copper (Cu) in Fm-3m, Al_Cu–Mn_Cu defect pair, cell with 108 lattice sites, actual separation 3.56 Å, nominal site separation 3.57 Å, 4 mutual host neighbours
functional: r²SCAN
shortest manganese-copper distance: 2.56 Å
off-centre shift of manganese relative to its lattice site: 0.00 Å

AlN (wurtzite), Mg content 16.7% and Hf content 16.7% of cation sites, (0001) epitaxial film, -2% biaxial strain, alloy modeled by one Al32Mg8Hf8N48 SQS
functional: PBEsol
remark: not checked against measurements
cell length a: 3.179 Å
lattice constant c: 5.137 Å

silicon-I, silicon self-interstitial next to an indium substitutional, charge 0, spin 1/2, about Cs symmetry, nucleus: Si with 5 Si at 2.33 to 2.56 Å, 2.56 Å from the atom with the most spin, mean of 2 alike
functional: DD-PBE0 on HSE06 geometries
remark: probably depends on the cell's size
Voronoi spin population of the atom: 0.026 electrons

Ru2Al3 in I4/mmm, cobalt substitutional on aluminum, aluminum site, Wyckoff 2a
functional: RPBE
remark: not checked against measurements; it's magnetic in only some functionals
E_f − E_f,min for Co sites, Ru-rich limit bounded by zero native defect formation energy: 0.24 eV
E_f − E_f,min for Co sites, Al-rich limit bounded by zero native defect formation energy: 2.85 eV
relative formation energy of Co (most stable site = 0) at chemical potentials midway between the two limits: 1.11 eV

periodic bulk crystal of In2O3 in Ia-3, etch reaction 1/2 In2O3(s) + 3 HCl(g) + 2 pyridine(g) → InCl3(py)2(g) + 1.5 H2O(g) (py = pyridine)
functional: RPBE//r2SCAN+rVV10
remark: only r2SCAN+rVV10 has a lab check's verdict
overall reaction energy per atom removed: -2.57 eV

gas-phase ion-pair formation e⁻ + MePO3H2 → CH3P(O)OH⁺ + OH⁻ + e⁻, parent molecule: methylphosphonic acid
functional: CCSD(T)//ωB97X-D3(BJ)
remark: not checked against measurements
thermochemical threshold E_th(0 K): 10.90 eV

TiN(100) (clean surface), Ga atom (bonded to 3 C, and to N of the surface) of intact adsorbed GaMe3, surface concentration Γ = 0.86 nm⁻²
functional: PBEsol ΔSCF on r2SCAN+rVV10 geometries
remark: not checked against measurements; the hole is probably overscreened in this small cell
core-level Ga 2p3/2 binding-energy shift (relative to Ga bonded to 3 C in gaseous GaMe3, after adding the adsorbate-free surface's work function): -2.94 eV

amorphous In-Ga-Zn oxide (In:Ga:Zn = 1:2:1), O atom (bonded to 1 In and 2 Ga; 3.73 Å from the defect) at interstitial H (charge -1; as H on metal; nearest metals In at 1.8 Å, In at 2.6 Å, In at 3.2 Å, In at 3.4 Å and Ga at 3.4 Å)
functional: HSE06 on r2SCAN geometries
remark: such values missed their lab check; a learned potential made the glass; usually not the lowest form at this charge
¹⁷O quadrupolar coupling constant C_Q: 6.10 MHz

the gas-phase reaction Al(MeCp)(CH3)2 → Al(MeCp) + C2H6
functional: CCSD(T)//PBE0-D3(BJ)
remark: not checked against measurements
reaction enthalpy at 298 K: 48.8 kJ mol⁻¹

H-passivated Ge(100)-2×1 with each dimer atom bonded to one H, (dimethylamino)trimethylsilane adsorbed, surface cell area 1.28 nm²
functional: HSE06-D3(BJ)//r2SCAN+rVV10
remark: not checked against measurements
molecular ΔE_ads (negative for binding): -0.59 eV

amorphous InGaZnO4, In atom (bonded to 5 O; 3.16 Å from the defect) at an O vacancy (charge +2; the missing O was bonded to 3 In; nearest metals In at 2.1 Å, In at 2.2 Å, In at 2.2 Å, Zn at 3.0 Å and In at 3.2 Å)
functional: r²SCAN
remark: such values missed their lab check, which had only other elements; a learned potential made the glass
¹¹⁵In nuclear quadrupole coupling constant (C_Q): 191 MHz
asymmetry parameter of the nuclear quadrupole interaction: 0.74

gas-phase ion-pair formation e⁻ + MgCp(NHMe) → MgCp⁻ + NHMe⁺ (rearranged) + e⁻
functional: r2SCAN-D4//ωB97X-D3(BJ)
remark: not checked against measurements
thermochemical threshold E_th(0 K): 8.34 eV

the aqueous cleavage of the Zr-N bond of Zr(OH)3-NHZr(OH)3 (a cluster model of the oxidised surface of a nitride of Zr) by F⁻, 3 further explicit waters, etchant at 1 mol/L, a path on which the metal first binds the new group
functional: ωB97M-V/SMD//B3LYP-D4
remark: this method missed its lab check; the metal has fewer neighbors than in many solids, so may react far more easily than its film; the metal may hold too few waters; ωB97M-V's barriers on metals are below measured ones; forms with a further bridge, which can be much lower, were left out
gas-phase electronic contribution to the activation free energy at 25 °C: 60.5 kJ mol⁻¹
implicit solvation term in ΔG‡ (25 °C): -8.4 kJ mol⁻¹
ΔZPE‡ at 25 °C: 2.9 kJ mol⁻¹
ΔH‡_thermal (25 °C, excl. ZPE): -3.6 kJ mol⁻¹
entropic barrier −TΔS‡ at 25 °C: 6.9 kJ mol⁻¹

ordered Hf0.5Zr0.5O2 in Pc, carbon substitutional on oxygen next to an aluminum substitutional on zirconium, alloy with ordered site occupancies, energetically preferred defect structure taken separately for each charge
functional: HSE06
remark: not checked against measurements
relaxation volume in charge state +3 with the Fermi level at the valence band maximum: 4.2 Å3
V_rel (q = +3, E_F = CBM): 9.5 Å3
rate of change of the formation energy with equibiaxial tensile strain in (001), charge +3, Fermi level at the top of the valence band: -120 meV/%
rate of change of formation energy with axial tensile strain, stress applied along [100] only, charge +3, electron chemical potential at the valence band maximum: -72 meV/%

clean Mo(110) compared with amorphous SiO2 with an OH density of 4.1 nm⁻², initial uptake of Mo(C6H6)2 after the inhibitor (dimethylamino)trimethylsilane (100 Pa; a full layer wherever it stays), precursor pressure of 10 Pa
functional: transition-state theory on rev-vdW-DF2//r2SCAN+rVV10 (no better than guessing on published processes)
remark: this method missed its lab check on sticking probabilities; first steps on ideal surfaces, not a film's selectivity; one patch of a glass that a learned potential made; the limits are for a further step that takes 1 s or no time; the slab has a lower form; this approach missed its lab check on selectivity; uptake on Mo(110) is rough; uptake on SiO2 is rough
log10 uptake-rate ratio, Mo(110) over SiO2, at 150 °C (lower bound): 30.2
log10 uptake-rate ratio, Mo(110) over SiO2, at 250 °C (lower bound): 24.3
upper limit of the log10 uptake-rate ratio Mo(110)/SiO2 at 150 °C: 31.4
upper limit of the log10 uptake-rate ratio Mo(110)/SiO2 at 250 °C: 27.9

3C-silicon carbide, niobium substitutional on carbon, q = +1, Nb displaced from the lattice site after relaxation
functional: HSE06 (partly with r2SCAN force constants) + T-matrix
remark: not checked against measurements; the defect's scattering is probably a little low; a weak resonance can come from the cell's size; from a small supercell, whose images affect the defect strongly
resonance frequency for phonon scattering: 4.2 THz

individual Mo atom on the (10-10) surface of Co
functional: r2SCAN+rVV10
remark: this method missed its lab check on metal adatoms; functionals disagree on its spin
E_b of the adatom relative to the free atom (negative = bound): -3.614 eV

AlMe2Cl adsorbed on AlN(0001), with three F for every four top Al atoms, coverage 1.00 per nm², reacted: split into AlC2H6 (on Al and F) and Cl (on Al), 1 Al-Cl bond opened
functional: RPBE-D3//r2SCAN+rVV10
remark: not checked against measurements; the slab has an unscreened polarization field; counts from the monomer, though the vapour can be largely dimers; other products may be lower
energy change on reactive adsorption of the gas-phase molecule (negative if exothermic): -3.31 eV

OH-terminated α-cristobalite SiO2(101) with 4.9 single Si-OH groups per nm², band of the C-C stretch of CH bonded to two C (mixed with the bend of CH bonded to two C; skeletal bend at Si bonded to C and three O; the 3rd highest in wavenumber of 4 such; one mode per cell) at the reacting site after the step O-H* + SiPh(OMe)3 → O-SiPh(OMe)2* + MeOH, 1.6 nm² surface cell
functional: PBEsol
remark: such values missed their lab check in r2SCAN+rVV10; the product may have lower forms
harm. freq.: 1283 cm-1

isolated Ca⁰–Y⁰ atom pair, b = 0 trajectory on the lowest electronic state found, as a function of relative translational energy
functional: scalar-relativistic PBE0
remark: not checked against measurements
turning-point distance for a collision energy of 1000 eV: 0.560 Å
turning-point distance for a collision energy of 3000 eV: 0.384 Å

elementary step AlH(CH3)2Cl* + NiCl* → Al(CH3)2Cl* + NiHCl* on Al/Ni-terminated NiAl(110)
functional: optB88-vdW//rev-vdW-DF2
remark: the same calculation in rev-vdW-DF2 missed its lab check; only an estimate, as no saddle converged
transition-state energy relative to the separately adsorbed reactants: 0.16 eV

an O vacancy in amorphous In-Ga oxide (In:Ga = 2:1), 180-atom sample no. 3
functional: HSE06 (relaxed in HSE06) + transition-state theory with r2SCAN prefactors
remark: a learned potential made the glass; not checked against measurements
log10(D [cm²/s]) (q = +2, T = 100 °C): -17.5
log10(D [cm²/s]) (q = +2, T = 200 °C): -13.9
log10(D [cm²/s]) (q = +2, T = 300 °C): -11.5
log10(D [cm²/s]) (q = +2, T = 400 °C): -9.8

bare NiSi(010) surface, indexed in Pnma with b as the shortest axis, reaction RuO4 → RuO3* + O*, in-plane cell area 1.13 nm², pressure of the gas 10 Pa
functional: transition-state theory on r2SCAN+rVV10
remark: this method missed its lab check on sticking probabilities; a higher saddle may lie on the way; a structure isn't fully relaxed; other bonds change too; the adsorbed molecule has a nearly broken bond; the slab has a lower form
log₁₀ of the net reaction rate per surface site (s⁻¹) at 150 °C, side reactions ignored: 4.3
log₁₀ of the net reaction rate per surface site (s⁻¹) at 250 °C, side reactions ignored: 4.3
log₁₀ of the net reaction rate per surface site (s⁻¹) at 350 °C, side reactions ignored: 4.2
log₁₀ of the net reaction rate per surface site (s⁻¹) at 450 °C, side reactions ignored: 4.2

ion-pair production in the gas phase (e + TiF(OH)3 → Ti(OH)3⁺ + F⁻ + e)
functional: B2GP-PLYP-D3(BJ)//ωB97X-D3(BJ)
remark: not checked against measurements
thermochemical threshold E_th(0 K): 9.73 eV

elementary step BH3* → BH2* + H* on Br-covered Mo(110) with 6.2 preadsorbed Br atoms per nm², supercell area of 1.12 nm²
functional: rev-vdW-DF2
remark: this method missed its lab check on clean surfaces' barriers; any barrier to entering the layer is left out
TS energy vs. gas-phase reactant: -2.16 eV

Al7BN8 in Cm, titanium substitutional on aluminum, ordered alloy, 4b site with 4 N nearest neighbors at an average distance of 1.90 Å, chemical potentials set to those of the pure elements
functional: r2SCAN with HSE06 band edges
remark: not checked against measurements
defect formation energy with E_F halfway between the VBM and CBM: 0.25 eV
lowest-formation-energy charge state at midgap: 1 e

wurtzite gallium nitride in P6_3mc, phosphorus substitutional on nitrogen next to an arsenic substitutional on nitrogen, in the q = 0 charge state
functional: r²SCAN
remark: such values missed their lab check, which had only other elements
initial-state Ga 2p core-level binding energy shift relative to the pristine crystal for an atom 1.5 Å from the defect center: 0.16 eV
average change in gallium 2p binding energy from its perfect-crystal value for 2 atoms 2.7 Å from the defect center (initial-state approximation): 0.11 eV
average change in gallium 2p binding energy from its perfect-crystal value for 2 atoms 2.8 Å from the defect center (initial-state approximation): 0.13 eV
average change in gallium 2p binding energy from its perfect-crystal value for 2 atoms 3.6 Å from the defect center (initial-state approximation): 0.12 eV
average change in gallium 2p binding energy from its perfect-crystal value for 2 atoms 3.7 Å from the defect center (initial-state approximation): 0.08 eV

cleavage of the SiH2-Si backbond by F⁻ in water on an edge of the H-capped Si10 cage model of Si(100), microsolvated by 3 extra waters, 1 mol/L etchant, direct reaction without forming an adduct, not the most favorable path found
functional: PBE0-D3(BJ)/SMD//B3LYP-D4
remark: this method missed its lab check; rough, as a constrained structure stands in for a saddle
Gibbs energy of activation at 25 °C taken as the largest increase from the reactants or any preceding minimum: 103.7 kJ mol⁻¹

isolated Ne⁰–Cu⁰ atom pair, classical trajectories on the repulsive branch of the lowest potential curve found, at the stated c.m. energy
functional: scalar-relativistic PBE0
remark: not checked against measurements
σ_m at 100 eV: 2.57 Å²
σ_m at 300 eV: 1.47 Å²
σ_m at 1000 eV: 0.696 Å²
σ_m at 3000 eV: 0.322 Å²

wurtzite AlN with Si on 12.5% of the cation sites and compensating vacancies on 4.17% of the cation sites, stress-free, one quasi-random Al40Si6N48 cell, single domain
functional: PBEsol
remark: the same calculation in r2SCAN+rVV10 missed its lab check
d33 piezoelectric coefficient: 6.3 pm/V
d31 piezoelectric coefficient: -2.5 pm/V
d15 piezoelectric coefficient: -3.2 pm/V
effective piezoelectric coefficient d33,f of a clamped film along c: 4.81 pm/V

bare cubic TaN(100), distorted, surface Ta atom (bonded to 5 N, and to Cl of the adsorbate; 0.7 Å below the adsorbate-free surface's top heavy atom) beside intact adsorbed SiMe3Cl, coverage 0.65 per nm²
functional: r2SCAN ΔSCF on r2SCAN+rVV10 geometries
remark: its lab check passed, but had no case like this; the thin slab distorts; the surface is metastable, as it has a lower form; the slab is probably too thin, so it may be 0.4 eV off; at best metastable, as a reacted form is lower
Ta 4f7/2 CLS relative to the substrate component: -0.04 eV
Ta 4f7/2 core-level shift excluding final-state screening, relative to the same line of the substrate: -0.13 eV
final-state component of the Ta 4f7/2 CLS (referenced to the substrate line): 0.09 eV

clean, unfunctionalized surface of amorphous Al2O3, reaction Ru(EtCp)2 → Ru(EtCp)* + EtCp* (Ru(EtCp)2 = bis(ethylcyclopentadienyl)ruthenium), in-plane cell area 1.11 nm², pressure of the gas 10 Pa
functional: transition-state theory on ωB97M-V//r2SCAN+rVV10
remark: r2SCAN+rVV10 missed its lab check on sticking probabilities; includes a rearrangement of the surface; one patch of a glass that a learned potential made; the saddle covers only part of the step
Arrhenius activation energy E_a with the adsorbed state as initial state, T = 250 °C: 2.39 eV
log10 of the surface reaction rate constant relative to the adsorbed state, k in s⁻¹, T = 250 °C: -9.2
log10 of the forward rate per site in s⁻¹ at 250 °C, ignoring the reverse reaction: -9.2